Formula	System	Method	N restoring force (t = 49.57 fs) [eV/Å]
unsupported monolayer h-BN	recoil ejection of N from the surface, cell 4.06 nm², 0 K, highest N in the slab (3 N-B bonds to the surface) recoiling with 21.58 eV at 50° from the outward normal, azimuth random and open, single trajectory	r2SCAN molecular dynamics	0.36